According to harmonic transition-state theory on RPBE//rev-vdW-DF2, the reaction HiPr-amd* → iPr-amd* + H* on Al-terminated NiAl(100) (HiPr-amd: N,N'-diisopropylacetamidine, iPr-amd: N,N'-diisopropylacetamidinate) has a log10 k_f(200 °C) in s⁻¹ of 4.6, a log10 k_f(300 °C) in s⁻¹ of 6.2, a log10 k_f(400 °C) in s⁻¹ of 7.4, a log10 of the backward rate constant in site⁻¹ s⁻¹ at 300 °C and unit coverages of -3.6 and a base-10 logarithm of the reactive sticking coefficient at 300 °C of -8.4.